DFT results

Task: estimate the SevenNet-0 (machine-learned potential) result for Ni substituting for Pt in Ir2Pt (space group I4/mmm) (1 in 9).
Answer: energy of substitution 0.18 eV

Task: estimate the r2SCAN result for Lu$_{\mathrm{Y}}$ in Ni$_3$Pt$_2$Y (space group P6/mmm) (site fraction 1/6) (remark: doubtful).
Answer: energy of substitution 0.10 eV

Q: What does PET-OMat-S (machine-learned potential) give for Br$_{\mathrm{Se}}$ in a sheet of PtS$_4$Se$_2$Ta$_2$ (site fraction 1/10)?
A: The energy of substitution is 0.13 eV.

Q: What does PBEsol give for Zn$_{\mathrm{Nb}}$ in A15 Nb$_3$Pt (space group Pm$\bar{3}$n) (site fraction 1/24)?
A: The energy of substitution is 0.31 eV.

Task: estimate the r2SCAN result for S$_{\mathrm{Br}}$ (next to 2 Be) in BeBr$_3$Cs (space group Cmc2$_1$) (site fraction 1/18).
Answer: energy of substitution 2.00 eV

Task: estimate the PBEsol result for B$_{\mathrm{C}}$ in rock salt CTh (space group Fm$\bar{3}$m) (site fraction 1/16).
Answer: energy of substitution 0.91 eV

Task: estimate the AM05 result for Ag$_{\mathrm{Ru}}$ in AlCoCuRu (space group F$\bar{4}$3m) (site fraction 1/8) (remark: doubtful: it includes the strain energy of another functional's geometry).
Answer: energy of substitution 0.07 eV

Q: What does r2SCAN+SOC give for Sn$_{\mathrm{Sb}}$ (site 1 of 3) in As$_4$Ga$_7$Sb$_3$ (space group P1) (site fraction 1/6) (remark: doubtful: it includes the strain energy of another functional's geometry)?
A: The energy of substitution is 0.80 eV.

Task: estimate the PBEsol result for Pd$_{\mathrm{Zn}}$ in zinc blende OZn (site fraction 1/16).
Answer: energy of substitution 4.38 eV

Task: estimate the rev-vdW-DF2 result for Bi substituting for Sb (next to 2 Au and 3 Se) in AuSb3Se3 (space group P21/m) (1 in 12) (remark: doubtful: it includes the strain energy of another functional's geometry).
Answer: energy of substitution -0.02 eV

Task: estimate the r2SCAN+rVV10 result for Fe$_{\mathrm{Pt}}$ in CsF$_6$HPt (space group C2) (site fraction 1/4).
Answer: energy of substitution -3.63 eV

Q: What does rVV10 give for Te$_{\mathrm{S}}$ (site 1 of 4) in ordered Ga$_{0.625}$Al$_{0.375}$Se$_{0.5}$S$_{0.5}$ (space group P3m1) (site fraction 1/12)?
A: The energy of substitution is 1.34 eV.

Q: What does r2SCAN+D3(BJ) give for Al$_{\mathrm{Sb}}$ (3-fold site) in AsS$_2$Sb$_2$ (space group C2/m) (site fraction 1/12)?
A: The energy of substitution is -0.16 eV.

Task: estimate the HSE06 result for Se$_{\mathrm{Te}}$ in Hf$_3$Te (space group P1) (site fraction 1/8).
Answer: energy of substitution -0.69 eV

Task: estimate the MS1 result for C$_{\mathrm{N}}$ in ordered In$_{0.5}$Ga$_{1.5}$NAs (space group Cmm2) (site fraction 1/8) (remark: doubtful: it includes the strain energy of another functional's geometry).
Answer: energy of substitution 1.31 eV

Q: What does TM give for As$_{\mathrm{Se}}$ (site 2 of 2) in ordered Cd$_{0.4}$Hg$_{0.6}$S$_{0.6}$Se$_{0.4}$ (space group Imm2) (site fraction 1/6) (remark: doubtful: it includes the strain energy of another functional's geometry)?
A: The energy of substitution is 1.70 eV.

Task: estimate the r2SCAN result for Ba$_{\mathrm{Nb}}$ in AlB2-type B$_2$Nb (site fraction 1/8).
Answer: energy of substitution 7.58 eV

Task: estimate the r2SCAN+SOC result for Bi$_{\mathrm{Si}}$ (next to 6 Ni, 1 Ru and 6 Si) in Ni$_3$RuSi$_4$ (space group R3) (site fraction 1/16) (remark: doubtful: it includes the strain energy of another functional's geometry).
Answer: energy of substitution 3.86 eV

Task: estimate the HSE06 result for Pb$_{\mathrm{In}}$ in chalcopyrite AgInS$_2$ (space group I$\bar{4}$2d) (site fraction 1/8) (remark: doubtful: it includes the strain energy of another functional's geometry).
Answer: energy of substitution 1.85 eV

Q: What does r2SCAN give for I$_{\mathrm{Te}}$ (site 1 of 3) in Te$_6$Zr$_5$ (space group P$\bar{3}$m1) (site fraction 1/18)?
A: The energy of substitution is 0.71 eV.

Task: estimate the PET-MAD-S 1.6 (machine-learned potential) result for S$_{\mathrm{B}}$ (site 2 of 2) in β-B$_2$Mo (space group R$\bar{3}$m) (site fraction 1/16).
Answer: energy of substitution 5.05 eV

Q: What does HSE06 give for Au$_{\mathrm{Ni}}$ in NiRu$_3$ (space group P$\bar{6}$m2) (site fraction 1/9) (remark: doubtful: it includes the strain energy of another functional's geometry)?
A: The energy of substitution is 0.35 eV.

Task: estimate the vdW-DF3-opt2 result for Al$_{\mathrm{Be}}$ in BeHgS$_2$ (space group P$\bar{4}$m2) (site fraction 1/8) (remark: doubtful: it includes the strain energy of another functional's geometry).
Answer: energy of substitution 0.48 eV

Q: What does PBEsol give for As$_{\mathrm{N}}$ in β-NOTa (space group P2$_1$/c) (site fraction 1/16) (remark: doubtful: the cell isn't fully relaxed)?
A: The energy of substitution is 5.84 eV.